Simulation summary

According to HSE06@PBE, the (11-20) facet of AlInPSb (space group P3m1) (6.4 Å film) has a computed band gap of 1.40 eV.
At the PBEsol level, the (001) facet of Hf2Ir (space group I4/mmm) (15.6 Å film) shows a computed band gap of 0.00 eV.